DFT results

[r2SCAN] magnesium impurity at the CSL Σ5 (310)[001] symmetric tilt boundary in fcc rhodium, solute concentration at the boundary of 1 atom/0.91 nm² (remark: not checked against measurements): energy change on moving the solute from a substitutional site in bulk Rh to the free-surface site where cleavage leaves it = -0.68 eV
[optB86b-vdW on r²SCAN geometries] tungsten carbide (P-6m2), vacancy-mediated migration of indium, C-site substitutional–vacancy pair, vacancy also on the C site (remark: not checked against measurements; an upper bound; activation energies built on it missed their lab check): in-plane migration barrier, (001) plane = 3.17 eV, upper-bound activation energy for migration in three dimensions = 5.05 eV, highest saddle-point energy for solute jumps, relative to the most stable solute–vacancy pair = 2.30 eV
[r²SCAN on HSE06 geometries] monoclinic ZrO2 (P21/c), Au on Zr's site, charge +2, spin 1/2, about C1 symmetry, nucleus: Zr with 7 O at 2.03 to 2.28 Å, 2.17 Å from the atom with the most spin (remark: the isotropic part is numerically unsure by about 3 MHz; the isotropic part lacks core polarization; in a test radical the isotropic part was over 25% off the all-electron value): ⁹¹Zr isotropic hyperfine coupling constant = 10.7 MHz
[r2SCAN] V_Ga-H complex near the interface of Al2O3 on GaN(0001), interface 1 (Al2O3 on Ga-polar GaN(0001)), 0.8 Å into the GaN (remark: one site in one model; a broken-symmetry spin state; not checked against measurements): E_b(H) at constant q = 0 (vs. free H atom, E_b > 0 means bound) = 4.85 eV
[PBEsol on HSE06 geometries] alpha-alumina, magnesium-yttrium pair (Mg_{Al}–Y_{Al}), charge +1, spin 1, about C1 symmetry, nucleus: Mg with 5 O at 1.88 to 2.41 Å, part of the defect, 2.51 Å from the atom with the most spin (remark: the isotropic part lacks core polarization): isotropic hyperfine constant a(²⁵Mg) = 1.25 MHz, anisotropic ²⁵Mg hyperfine coupling constant b (A∥ = a + 2b) = -0.09 MHz
[r2SCAN] cubic scandium oxide, fluorine-vacancy pair (F_{O}–V_{O}), q = +1 (remark: such values missed their lab check): initial-state O 1s core-level binding energy shift relative to the pristine crystal for an atom 2.0 Å from the defect center = 0.42 eV, initial-state O 1s core-level binding energy shift relative to the pristine crystal for an atom 3.1 Å from the defect center = 0.32 eV, oxygen 1s initial-state core-level shift (CLS) in binding energy with respect to the pristine crystal, for the one atom with the lower value among 2 inequivalent types 3.2 Å from the center of the defect = 0.22 eV, initial-state O 1s core-level binding energy shift relative to the pristine crystal, averaged over 2 atoms at 3.2 Å from the defect center (higher value of 2 inequivalent site types at that distance) = 0.33 eV, initial-state O 1s core-level binding energy shift relative to the pristine crystal for an atom 3.3 Å from the defect center = 0.32 eV, initial-state O 1s core-level binding energy shift relative to the pristine crystal for an atom 3.9 Å from the defect center = 0.29 eV
[HISS] IGZO (P2/m), tin-vacancy pair (Sn_{Ga}–V_{Ga}), ordered cation arrangement, net magnetization 2 μB (q = 0), 1 μB (q = -1) (remark: one charge is never the lowest (negative U); the spin is unsure; this method missed its lab check): (0/1-) defect level above the top of the valence band = 1.63 eV, (0/1-) defect level below the bottom of the conduction band = 2.41 eV
[r2SCAN] vacant oxygen site near the boundary between (11-20)-oriented ZnO and its amorphous Al2O3 overlayer, 5.3 Å into the amorphous Al2O3 from interface 1, total charge 0, reaction: the O vacancy + H2 → 2 H on its cations (remark: one path at one site in one model; only H's modes are counted; not checked against measurements): ZPE correction to the forward barrier (H) = -0.071 eV, zero-point vibrational energy (ZPVE) correction to the forward barrier height, deuterium case = -0.050 eV, ΔZPE‡_rev (H) = -0.069 eV, change in reverse barrier height due to zero-point energy, D case = -0.049 eV, zero-point energy correction to the reaction energy, with hydrogen = -0.002 eV, ZPE correction to the reaction energy (D) = -0.001 eV
[TASK on r²SCAN geometries] F-43m GaAs host with phosphorus incorporated at 1.56% of the arsenic lattice positions (3.4×10²⁰ cm⁻³), neutral dopants in a periodic supercell, undoped r2SCAN lattice parameters, without SOC (remark: not checked against measurements): dopant-induced VB edge shift (host-core reference) = -0.006 eV, unfolded weight at the valence band edge E_v = 100 %, P character at the top of the valence band = 0.9 %, ΔE_C on doping (host-core aligned) = 0.000 eV, CBM spectral weight = 100 %, P-projected weight of the conduction-band edge = 0.8 %
[r²SCAN on r²SCAN+rVV10 geometries] amorphous TiSi2O6 network, one Kr atom (remark: not checked against measurements; a learned potential made the glass): gas permeation barrier, taken as the maximum insertion energy along the easiest path through the glass with respect to the free gas (median of 5 supercells) = 2.29 eV
[HSE06 ΔSCF on r²SCAN+rVV10 geometries] clean GaN(10-10), Cl atom (bonded to Ga of the surface) of reacted Si2Cl6 (split into Cl4Si2 (on Ga and N) and 2 × Cl (on Ga)), adsorption density 1.01 nm⁻² (remark: its lab check passed, but had no case like this; other products may be lower): Cl 2p3/2 core ionization energy (relative to the vacuum level of the surface with no adsorbate, calibrated using one experimental peak) = 202.69 eV
[r2SCAN] amorphous InGaZnO_x (In/Ga/Zn molar ratio 1/3/2), O atom (bonded to 2 Ga and 1 Zn; 2.89 Å from the defect) at an O vacancy with one H 3.8 Å away (charge -1; as H on metal; the missing O was bonded to 3 Ga; the metals nearest to the vacant site are Ga at 1.4 Å, In at 2.1 Å, Zn at 2.4 Å, Ga at 3.3 Å and Ga at 3.4 Å) (remark: such values missed their lab check; a learned potential made the glass; metals trap two of the electrons, and in HSE06 such forms are almost never as stable as charge +1): electric quadrupole coupling constant C_Q of the O-17 nucleus = 5.14 MHz, EFG asymmetry parameter η = 0.48
[r²SCAN molecular dynamics] bare Si(100), with buckled dimers (p(2×2)), one impact of a neutral 35 eV Ar atom, incident along the normal, aimed at a point 0.1 Å from the middle of the widest gap between the top atoms, on a line that passes 2.00 Å from Si 1.4 Å below the top and 0.10 Å from Si 2.7 Å below the top, slab at 0 K, depths below the host's highest atom, negative above it (remark: one trajectory, not a mean): distance from the impinging particle to its closest neighbor after 31.1 fs of simulation time = 1.48 Å, distance from the impinging particle to its closest neighbor after 38.8 fs of simulation time = 1.97 Å, distance from the impinging particle to its closest neighbor after 201.2 fs of simulation time = 2.50 Å, distance from the impinging particle to its closest neighbor after 369.2 fs of simulation time = 3.01 Å, distance from the impinging particle to its closest neighbor after 528.2 fs of simulation time = 3.06 Å, distance from the impinging particle to its closest neighbor after 651.2 fs of simulation time = 4.16 Å
[DD-PBE0 on HSE06 geometries] HZO (Pc), tungsten-vacancy pair (W_{Hf}–V_{Hf}), polar orthorhombic phase, Hf and Zr in alternate (001) planes, charge -1, spin 1/2, about C1 symmetry, nucleus: Hf with 7 O at 2.02 to 2.29 Å, 3.26 Å from the atom with the most spin (remark: this charge is never the stable one; the isotropic part lacks core polarization): isotropic component of the ¹⁷⁷Hf hyperfine tensor = -2.73 MHz, ¹⁷⁷Hf anisotropic hyperfine parameter b (A∥ = a + 2b) = -0.12 MHz
[HISS + one-dimensional multiphonon theory with HSE06 coupling] gallium arsenide, zinc-vacancy pair (Zn_{Ga}–V_{Ga}), N↑ − N↓ equivalent to 1 μB at q = -1 and 0 μB at q = -2 (remark: the same atoms are lower as another defect; the spin is unsure; the pair isn't bound at some charges; from an extrapolated curve; other routes probably dominate; such values missed their lab check badly, and real capture can be far faster): direct multiphonon electron capture cross-section at room temperature, charge state -1 = 7.2e-23 cm²
[HSE06 on r²SCAN geometries] iridium interstitial in amorphous TiSi2O6, in charge state +1, E_F = (E_VBM + E_CBM)/2, averaged over the most favourable site per cell (remark: not checked against measurements; a learned potential made the glass): solution energy referenced to the isolated Ir atom = -3.55 eV
[r2SCAN] CuInP2S6-type monolayer of AgScP2Se6, PE phase, fully optimized cell (remark: not checked against measurements; it has no polar well): relative energy with respect to the polar structure = -0.03 meV per 10-atom cell
[RPBE] the Σ7 (0001) twist grain boundary in hcp Ti (remark: the same calculation in r2SCAN missed its lab check): σ_GB (grain boundary energy) = 0.355 J/m^2
[r2SCAN] boron phosphide (F-43m), Ga_P substitutional defect at a 30° Shockley partial with B core, Burgers vector 1/6⟨112⟩, line along ⟨110⟩, glide plane (111), core structure: glide set, with its core atoms paired along the line, one defect per 12.8 Å of line: nearest-neighbor distance of Ga in bulk, q = -1 = 2.05 Å, Löwdin charge of Ga in the bulk, charge state -1 = 0.27 e, local magnetic moment of Ga in the bulk host, charge state -1 (Hirshfeld partitioning) = 0.16 μ_B
[r²SCAN+rVV10] HCOOH-adsorbed hydroxylated m-HfO2 (001) surface, 7.6 bridging OH groups/nm², not dissociated, surface concentration 0.95E14 cm-2 (remark: at best metastable, as a reacted form is lower in r2SCAN+rVV10): surface distortion energy = 0.36 eV, adsorbate contribution to the deformation energy = 0.22 eV, interaction energy of the deformed adsorbate and surface = -1.87 eV, nonlocal dispersion component of E_ads = -0.23 eV, change in zero-point energy upon adsorption = 0.05 eV, highest adsorbate harmonic frequency = 3068 cm⁻¹
[PBEsol] lead adatom on tantalum (110) (remark: the same calculation in r2SCAN+rVV10 missed its lab check on barriers): lowest hopping diffusion barrier = 0.151 eV
[r²SCAN ΔSCF on r²SCAN+rVV10 geometries] α-cristobalite SiO2(101) with 4.9 single silanols per nm², surface O atom (bonded to Si, and to W of the adsorbate; 0.4 Å below the adsorbate-free surface's top heavy atom) beside the adsorbed product of the step O-WCl3(OH)* + H2O → O-WCl2(OH)2* + HCl (earlier: WCl5 binds at O-H and loses Cl as HCl, then H2O replaces the grafted group's Cl with OH, releasing HCl), coverage 0.61 per nm² (remark: its lab check passed, but had no case like this; the product may have lower forms): O 1s core ionization energy (relative to the vacuum level of the surface with no adsorbate, calibrated using one experimental peak) = 537.52 eV, E_B(O 1s) − E_B(substrate O 1s) = -0.45 eV, initial-state component of the O 1s binding energy shift with respect to the substrate line = 0.47 eV, O 1s final-state shift vs. the substrate line = -0.92 eV
[LAK on r²SCAN geometries] amorphous InGaZnO_x (In/Ga/Zn molar ratio 3/1/1), Ga atom (bonded to 4 O at 1.82 to 2.00 Å), quenched structure 5, no defects (remark: such values missed their lab check; a learned potential made the glass): C_Q (e²qQ/h) of ⁷¹Ga = 24.4 MHz
[r²SCAN on r²SCAN+rVV10 geometries] hexagonal 2H-MoTe2 (P63/mmc) with Mo sites 3.12% occupied by V (4.1×10²⁰ dopants/cm³), layered bulk, neutral dopants in a periodic supercell, undoped r2SCAN+rVV10 lattice parameters, without SOC (remark: not checked against measurements): dopant-induced VB edge shift (host-core reference) = 0.049 eV, unfolded weight at the valence band edge E_v = 93 %, V character at the top of the valence band = 5.5 %, VBM spin splitting (minority − majority) = 0.011 eV, ΔE_C on doping (host-core aligned) = 0.020 eV, CBM spectral weight = 99 %
[rev-vdW-DF2] 4L GaS (AbbA/BccB/CbbC/BaaB), registry given bottom first, anions in caps (remark: not checked against measurements): in-plane lattice parameter a constrained to the monolayer value = 3.600 Å, electrostatic potential of the top vacuum region relative to the bottom one = -34.0 mV, 2D electric polarization along the upward surface normal = -0.301 pC/m
[r2SCAN] NbC (Fm-3m), Ag on C's site: q_Bader(Ag) = -0.71 e, atomic magnetic moment of silver = 0 μ_B, relaxation volume = 14.1 Å³, nearest Ag–Nb separation = 2.51 Å, nearest Ag–C separation = 3.18 Å
[ωB97M-V//ωB97X-D3(BJ)] gaseous PdCp2, name: bis(cyclopentadienyl)palladium: C 2p weight in the excess-electron MO of the rearranged anion = 59 %, Pd 4d weight in the excess-electron MO of the rearranged anion = 40 %, root-mean-square radius of the orbital occupied by the excess electron in the rearranged anion = 2.3 Å
[HISS] oxygen interstitial close to the amorphous HfO2/amorphous InGa3Zn2O8 interface, 3.1 Å past interface 1 into the amorphous HfO2, for q = +2 bound to 1 Hf + 2 O, for q = -2 bound to 4 Hf, E_F at the a-InGa3Zn2O8 valence-band edge, reference O2 molecules (remark: one site in one model; includes a wider rearrangement of the stack; not converged with the cell's size; its depth differs with its charge; not checked against measurements): E_f (q = -1) = 3.52 eV
[ωB97M-V/SMD//B3LYP-D4 with no outer waters] [Cu(CH2N5)2(OH)(H2O)2]− in water, square pyramidal, doublet, ligand bound by 2 ring N; ligand, in any protonation state: 5-aminotetrazolate: intrinsic atomic orbital partial charge on copper = 1.34 e, mean intrinsic atomic orbital charge per 5-aminotetrazolate ligand = -0.80 e, average net charge per water ligand from IAO population analysis = 0.00 e, OH ligand charge (IAO) = -0.73 e, intrinsic atomic orbital (IAO) charge of the most positive hydrogen = 0.425 e, spin population on Cu = 0.70
[RPBE//rev-vdW-DF2] reaction Ru(CH2CHCHCH2)(PhEt)(g) + 13 O2(g) → Ru(s) + 12 CO2(g) + 6 H2(g) + 2 H2O(g), PhEt: ethylbenzene (remark: this method missed its lab check, putting depositions too far uphill): reaction energy (electronic) = -51.78 eV, free energy of reaction, ΔG_r, at 200 °C and a partial pressure of 1 bar for each gas = -55.73 eV, free energy of reaction, ΔG_r, at 300 °C and a partial pressure of 1 bar for each gas = -56.40 eV, free energy of reaction, ΔG_r, at 400 °C and a partial pressure of 1 bar for each gas = -57.10 eV
[r2SCAN] amorphous InGaZnO_x (In/Ga/Zn molar ratio 2/1/3), Zn atom (bonded to 4 O; 2.14 Å from the defect) at an O vacancy (charge +2; the missing O was bonded to 3 In and 1 Zn; nearest metals Zn at 2.1 Å, In at 2.2 Å, In at 2.4 Å, In at 2.6 Å and In at 3.5 Å) (remark: not checked against measurements; a learned potential made the glass; includes a lasting rearrangement of the glass; without the cell's charged background, about 0.2 eV higher per unit of positive charge; with the core hole its sign may differ): initial-state Zn 1s core-level binding energy shift relative to the Zn average in the defect-free film = 0.34 eV, ΔE_B(Zn 1s, initial state) with respect to the same site in the defect-free cell = 0.20 eV
[RPBE] zirconium adatom on gold (111) (remark: the same calculation in r2SCAN+rVV10 missed its lab check on barriers; the adatom is metastable, as it's lower once it enters or rearranges the surface): lowest hopping diffusion barrier = 0.035 eV, surface exchange barrier = 0.079 eV